Calculated properties

Task: estimate the result of a mean-field microkinetic model on rev-vdW-DF2 (worse than guessing on published processes) for thermal ALD of CoSi2 on Co/Si-terminated CoSi2(110) from CoCp(CO)2, then SiH4 (doses: 10 Pa for 2 s then 100 Pa for 10 s, with 5 s purges) (remark: this model missed its lab check; the precursor already loosens a ligand as it lands; the model has no sink for the precursor's carbon, so any that stays limits growth; no growth of CoSi2, with solid C favoured; that may be false, as this functional puts deposition too far uphill).
Answer: net growth per cycle (GPC) of Co at 200 °C 0.00 atoms/nm², net growth per cycle (GPC) of Si at 200 °C 0.00 atoms/nm², net growth per cycle (GPC) of Co at 300 °C 0.00 atoms/nm², net growth per cycle (GPC) of Si at 300 °C 0.00 atoms/nm², net growth per cycle (GPC) of Co at 400 °C 0.00 atoms/nm² and net growth per cycle (GPC) of Si at 400 °C 0.00 atoms/nm²

Q: What does HSE06 on r²SCAN geometries give for an O atom (bonded to 3 In; 3.67 Å from the defect) at an O vacancy holding one H (charge -1; as H on metal; the missing O was bonded to 3 In and 1 Zn; nearest metals In at 2.0 Å, In at 2.0 Å, Zn at 2.3 Å, In at 2.7 Å and Zn at 3.2 Å) in In-Ga-Zn oxide (amorphous, 4:2:3 metal atomic ratio) (remark: such values missed their lab check; a learned potential made the glass; it may ionize in a larger cell; metals trap two of the electrons, and in HSE06 such forms are almost never as stable as charge +1)?
A: The ¹⁷O C_Q is 4.41 MHz.

Q: What does r²SCAN with HSE06 band edges give for titanium replacing magnesium in cubic Zn$_{3}$MgSe$_{4}$ in P-43m (alloy with ordered site occupancies) (remark: this method missed its lab check on levels)?
A: The zero-phonon line energy E$_{ZPL}$ for capture of a hole by the defect with charge 0 is 1.67 eV, the Franck-Condon shift d$_{FC}$ for capture of a hole by a center of charge 0 is 0.35 eV, the mean energy of the phonons coupled to hole capture by a centre of charge 0 is 23 meV, the lower bound on the Huang–Rhys factor S for hole capture in charge state 0 is 14.8, the classical hole capture barrier from the configuration coordinate diagram (initial charge 0) is 1.27 eV and the PL FWHM (300 K, hole capture, initial charge 0) is 0.33 eV.

Task: estimate the r2SCAN result for P on In's site near the interface of pseudomorphic In0.5Ga0.5As on InP(001) (1.0 Å into the InP from interface 1, at a site bonded to 2 As + 2 P) (remark: one site in one model; the same calculation in HSE06 missed its lab check).
Answer: ε(+2/+1) − E$_{VBM}$, In$_{0.5}$Ga$_{0.5}$As 0.18 eV

Task: estimate the r2SCAN result for an O atom (neighbours In at 2.03 Å (which has 4 O), Zn at 2.05 Å (3 O), In at 2.13 Å (5 O), In at 2.29 Å (6 O); 2.96 Å from the defect) at an O vacancy with one H 2.2 Å away (charge -1; as H on metal; the missing O was bonded to 1 In and 3 Zn; the metals nearest to the vacant site are Zn at 1.5 Å, In at 1.9 Å, Zn at 2.4 Å, Zn at 2.5 Å and Zn at 3.7 Å) in amorphous In-Ga-Zn oxide (In:Ga:Zn = 2:1:2) (remark: not checked against measurements; a learned potential made the glass; metals trap two of the electrons, and in HSE06 such forms are almost never as stable as charge +1; without the cell's charged background, about 0.2 eV higher per unit of positive charge; with the core hole its sign may differ).
Answer: O 1s binding energy shift without final-state effects, relative to the O average in the defect-free film 0.28 eV and ΔE$_{B}$(O 1s, initial state) with respect to the same site in the defect-free cell -0.24 eV

Task: estimate the r²SCAN ΔSCF on r²SCAN+rVV10 geometries result for an F atom (bonded to Cl; accepting an H bond from O) of intact adsorbed ClF3 on hydroxylated wurtzite ZnO(0001) surface with 5.6 OH per nm² in bridge sites (at a coverage of 0.92/nm²) (remark: not checked against measurements; the slab has an unscreened polarization field; partly dissociated, with a bond stretched by over 18%; at best metastable, as a reacted form is lower; a bond of the surface opens).
Answer: initial-state part of the F 1s shift (relative to F bonded to Cl in gaseous ClF3, 1.61 Å from its heavy neighbour) -5.91 eV

Q: What does CCSD(T)//ωB97X-D3(BJ) give for the gas-phase formation of GeH$_{3}$Br and H$_{2}$ from GeH$_{4}$ and HBr by protonolysis?
A: The H(products) − H(reactants) at 298 K is -59.1 kJ mol⁻¹.

Task: estimate the HSE06 result for Ga on Si's site next to interstitial H in alpha-quartz SiO2 in P3221 (in its lowest form at each charge) (remark: the supercell may bias an open shell's anisotropy; not checked against measurements).
Answer: CTL (+1/0) referenced to the valence band edge, cell volume changed hydrostatically by -1.5% 0.219 eV, CTL (+1/0) referenced to the valence band edge, cell volume changed hydrostatically by +1.5% 0.201 eV, (+1/0) charge transition level above the VBM at -2% biaxial strain in the (001) plane 0.248 eV, (+1/0) charge transition level above the VBM at +2% biaxial strain in the (001) plane 0.188 eV, ε(+1/0) − E$_{VBM}$ for the lowest-energy orientation under [100] uniaxial stress at -1% strain 0.217 eV and ε(+1/0) − E$_{VBM}$ for the lowest-energy orientation under [100] uniaxial stress at +1% strain 0.190 eV